Computed values

r²SCAN+rVV10 on rev-vdW-DF2 geometries run on clean RuAl(110), ordered monolayer of the amine C18H39N (R-NH2 → RNH2*, R = octadecyl) (remark: not checked against measurements; r2SCAN+rVV10's magnetism here may be an artefact; a small difference, which magnifies errors) finished: reaction energy per added molecule (on going from 3.19 to 3.99 per nm², negative if favourable) = -2.1 eV, reaction energy per added molecule (on going from 3.99 to 5.32 per nm², negative if favourable) = -2.1 eV
HSE06 + transition-state theory with a kT/h prefactor run on hollow-site C adatom dangling bond backed by three Si near the SiO2/4H-SiC interface on the polar faces (model 3), 0.5 Å into the amorphous SiO2 from interface 1, the Si face, (0001), of 4H-SiC against SiO2, total charge 0, reaction: C• + H2 → C-H + H (remark: one path at one site in one model; the products have a lower arrangement; this method missed its lab check) finished: log10 of the zero-point-corrected reverse rate per second (at 125 °C) = 8.2, log10 of the zero-point-corrected reverse rate per second (at 400 °C) = 10.4
r²SCAN+rVV10 run on β-Si3N4(0001) with F and NH coverages of 6.0 and 6.0 nm⁻², etch step H(g) → H (on the site's own Si), with the surface's N-Si parted (the first reaction of H• near the Si-N back bond (to *NH) of (*N)2(*NH)SiF), computational cell spanning 1.50 nm² in the surface plane (remark: one edge is a state of the slab's back; the saddle may be that of another motion) finished: calculated gap of the thin slab with its surface states (at the transition state) = 0.37 eV
LDA on r²SCAN+rVV10 geometries run on a free-standing (001) film of 6 cation layers cut from polar orthorhombic (Pca21) ZrO2, polar axis c, 1×2 cell, with 2 × (OH⁻ added on the positive face and H⁺ added on the negative face), doped with 1 Be for Zr and 1 O vacancy per 53 Å² cell, dopants in the middle layers (remark: not checked against measurements; includes a rearrangement of a face) finished: solution energy (taking up wurtzite BeO and giving off monoclinic ZrO2) = 1.673 eV per Be
HSE06 run on monoclinic zirconia (space group P21/c, No. 14), scandium–vacancy complex (Sc_Zr–V_O), most stable geometry for each charge state (remark: not checked against measurements) finished: lowest principal value of the elastic dipole (positive if it expands the crystal) (charge +1, Fermi level at the valence band top) = -5.7 eV, middle principal value of the elastic dipole (positive if it expands the crystal) (charge +1, Fermi level at the valence band top) = -0.6 eV, highest principal value of the elastic dipole (positive if it expands the crystal) (charge +1, Fermi level at the valence band top) = 1.5 eV
LC-ωPBE-D3(BJ)/SMD//B3LYP-D4 with no outer waters run on substitution of C2H3N3 for H2O in aqueous [Mn(C2H3N3)(H2O)5]²⁺ to form [Mn(C2H3N3)2(H2O)4]²⁺, ligand, in any protonation state: 1,2,4-triazole (remark: the same calculation in ωB97M-V/SMD missed its lab check; the method's mean absolute error on like measurements is 10.4 log units) finished: log10 of the binding constant at 25 °C = 0.7
r²SCAN with semicore states run on amorphous mixed oxide of indium, gallium and zinc in the atomic proportions 2:1:2, Zn atom (bonded to 4 O at 1.96 to 2.12 Å), non-defective cell, melt-quench realization 7 (remark: such values missed their lab check; a learned potential made the glass) finished: quadrupole coupling C_Q of ⁶⁷Zn = -19.0 MHz
HSE06 run on B4 Zn0.67Mg0.33O with 4.17% Se occupancy of the anion site, cell and ions relaxed to zero stress, single Zn32Mg16O46Se2 SQS cell (remark: this method missed its lab check) finished: calculated band gap (counting any defect levels) = 2.77 eV
harmonic transition-state theory on RPBE//rev-vdW-DF2 run on elementary step Al(Me-amd)(CH3)* → Al(CH3)* + Me-amd* on the Al-terminated NiAl(100) surface, Me-amd: N,N'-dimethylacetamidinate finished: log10 of the forward rate constant in s⁻¹ (200 °C) = 7.8, log10 of the forward rate constant in s⁻¹ (300 °C) = 8.8, log10 of the forward rate constant in s⁻¹ (400 °C) = 9.5, log10 of the backward rate constant in s⁻¹ (300 °C, per site at unit coverages) = 3.7
HSE06 ΔSCF on r²SCAN+rVV10 geometries run on amorphous InGaZnO4 surface at a coverage of 6.9 OH per nm², C atom (in C8H19N2OW; bonded to N and 3 C; one of 2 alike) of the adsorbed product of the step O-W(NtBu)2(NMe2)* + H2O → O-W(NtBu)2(OH)* + HNMe2 (earlier: W(NtBu)2(NMe2)2 binds at O-H and loses NMe2 as HNMe2), at a coverage of 0.86/nm² (remark: its lab check passed, but had no case like this; one small patch, and a learned potential made the glass; the surface is metastable, as it has a lower form; the product may have lower forms) finished: core-level C 1s binding energy (from the vacuum level of the adsorbate-free surface, calibrated to one measured line) = 290.86 eV
harmonic transition-state theory on rev-vdW-DF2 run on the reaction Ti(CH3)Cl3* + H* → TiCl3* + CH4* on Al-terminated Al3Ti(110) precovered with 17.1 H per nm², 1.4 nm² cell (remark: this method missed its lab check on clean surfaces' barriers; the layer rearranges into a higher form than its reference, and a lower one may exist; the search may have missed a lower arrangement of the layer; may be too fast, as any rise to the separated fragments isn't counted) finished: log10 of the forward rate constant in s⁻¹ (200 °C, per site at unit coverages) = 5.9, log10 of the forward rate constant in s⁻¹ (300 °C, per site at unit coverages) = 6.9, log10 of the forward rate constant in s⁻¹ (400 °C, per site at unit coverages) = 7.5
LAK on r²SCAN geometries run on amorphous ternary oxide containing gallium and zinc in a mole ratio of 1 to 5, Ga atom (bonded to 5 O; to 4 O without the defect; 3.72 Å from the defect) at an O vacancy holding two H (charge 0; as two H on metals; the missing O was bonded to 1 Ga and 3 Zn; nearest metals Zn at 1.6 Å, Ga at 2.0 Å, Zn at 2.2 Å, Zn at 2.3 Å and Ga at 3.3 Å) (remark: such values missed their lab check; a learned potential made the glass) finished: quadrupole coupling C_Q of ⁷¹Ga = 8.3 MHz